First-principles data

- tetragonal HfNb2In intermetallic (No. 123): PBEsol+DMFT maximum long-time d-shell magnetic moment in the paramagnetic phase 0.132 μB, maximum short-time (τ = 0) d-shell moment 1.736 μB, mass enhancement factor 1.105
- tetragonal MoMn3Pd12 intermetallic (No. 123): PBEsol+DMFT maximum long-time d-shell magnetic moment in the paramagnetic phase 4.119 μB, maximum short-time (τ = 0) d-shell moment 4.197 μB
- nickel orthosilicate spinel, at 20 GPa: PBEsol+DMFT maximum long-time d-shell magnetic moment in the paramagnetic phase 1.857 μB, maximum short-time (τ = 0) d-shell moment 1.894 μB
- trigonal cobalt nickel germanide Co6NiGe4 (No. 156): PBEsol+DMFT maximum long-time d-shell magnetic moment in the paramagnetic phase 0.552 μB, maximum short-time (τ = 0) d-shell moment 1.508 μB, mass enhancement factor 1.706
- hexagonal RhAl3 intermetallic (No. 194): PBEsol+DMFT maximum long-time d-shell magnetic moment in the paramagnetic phase 0.000 μB, maximum short-time (τ = 0) d-shell moment 1.107 μB, mass enhancement factor 1.016
- orthorhombic hafnium cobalt germanide HfCoGe (No. 62), (001) biaxial strain, ε∥ = +2.4%, ε⊥ = 0: PBEsol+DMFT maximum long-time d-shell magnetic moment in the paramagnetic phase 0.242 μB, maximum short-time (τ = 0) d-shell moment 1.433 μB, mass enhancement factor 1.330
- SrLaVO4 (Cmcm): PBEsol+DMFT maximum long-time d-shell magnetic moment in the paramagnetic phase 1.826 μB, maximum short-time (τ = 0) d-shell moment 2.117 μB
- tetragonal MnCoZn2 intermetallic (No. 139), at 3 GPa: PBEsol+DMFT maximum long-time d-shell magnetic moment in the paramagnetic phase 3.112 μB, maximum short-time (τ = 0) d-shell moment 3.316 μB
- cubic CrRu3 intermetallic (No. 221): PBEsol+DMFT maximum long-time d-shell magnetic moment in the paramagnetic phase 0.546 μB, maximum short-time (τ = 0) d-shell moment 2.164 μB, mass enhancement factor 1.338
- tetragonal magnesium manganese selenide MgMnSe2 (No. 123), at 5 GPa: PBEsol+DMFT (remark: not the ground state) maximum long-time d-shell magnetic moment in the paramagnetic phase 4.391 μB, maximum short-time (τ = 0) d-shell moment 4.443 μB
- cubic BaSrLaRuO6 (No. 216): PBEsol+DMFT (remark: not the ground state) maximum long-time d-shell magnetic moment in the paramagnetic phase 2.395 μB, maximum short-time (τ = 0) d-shell moment 2.707 μB
- Co3Ni5 (Pmm2): PBEsol+DMFT maximum long-time d-shell magnetic moment in the paramagnetic phase 1.004 μB, maximum short-time (τ = 0) d-shell moment 1.667 μB, mass enhancement factor 2.341
- Mn2STe (Pmc21): PBEsol+DMFT maximum long-time d-shell magnetic moment in the paramagnetic phase 4.349 μB, maximum short-time (τ = 0) d-shell moment 4.403 μB
- tetragonal CaMgNiGa2 intermetallic (No. 123), at 6 GPa: PBEsol+DMFT maximum long-time d-shell magnetic moment in the paramagnetic phase 0.028 μB, maximum short-time (τ = 0) d-shell moment 0.872 μB, mass enhancement factor 1.034
- monoclinic C6H16I2N2Pd (No. 15), at 4 GPa: PBEsol+DMFT maximum long-time d-shell magnetic moment in the paramagnetic phase 0.000 μB, maximum short-time (τ = 0) d-shell moment 0.802 μB
- tetragonal CoPt6Sn intermetallic (No. 123), (001) biaxial strain, ε∥ = +2%, ε⊥ = 0: PBEsol+DMFT maximum long-time d-shell magnetic moment in the paramagnetic phase 1.851 μB, maximum short-time (τ = 0) d-shell moment 2.001 μB
- VNbCN (C2/m), at 12 GPa: PBEsol+DMFT maximum long-time d-shell magnetic moment in the paramagnetic phase 0.174 μB, maximum short-time (τ = 0) d-shell moment 1.764 μB, mass enhancement factor 1.227
- orthorhombic Zr2FeRh intermetallic (No. 65): PBEsol+DMFT maximum long-time d-shell magnetic moment in the paramagnetic phase 0.737 μB, maximum short-time (τ = 0) d-shell moment 1.852 μB, mass enhancement factor 1.711
- LaPdGeN (P4/nmm): PBEsol+DMFT maximum long-time d-shell magnetic moment in the paramagnetic phase 0.016 μB, maximum short-time (τ = 0) d-shell moment 0.737 μB, mass enhancement factor 1.012
- FeBr2 (C2/m): PBEsol+DMFT (remark: not the ground state) maximum long-time d-shell magnetic moment in the paramagnetic phase 3.879 μB, maximum short-time (τ = 0) d-shell moment 3.895 μB
- monoclinic ordered Zr0.5Ti0.5Te2 (No. 10), -2.4% biaxial strain parallel to (100): PBEsol+DMFT maximum long-time d-shell magnetic moment in the paramagnetic phase 0.108 μB, maximum short-time (τ = 0) d-shell moment 1.553 μB, mass enhancement factor 1.089
- hexagonal CoNi3 intermetallic (No. 187): PBEsol+DMFT maximum long-time d-shell magnetic moment in the paramagnetic phase 1.010 μB, maximum short-time (τ = 0) d-shell moment 1.684 μB, mass enhancement factor 2.346
- orthorhombic magnesium vanadium antimonide Mg2VSb3 (No. 36), fixed Mg2PSb3 cell: PBEsol+DMFT maximum long-time d-shell magnetic moment in the paramagnetic phase 2.769 μB, maximum short-time (τ = 0) d-shell moment 3.074 μB
- monoclinic Hf2VS2Se4 (No. 8): PBEsol+DMFT maximum long-time d-shell magnetic moment in the paramagnetic phase 1.171 μB, maximum short-time (τ = 0) d-shell moment 2.016 μB, mass enhancement factor 1.908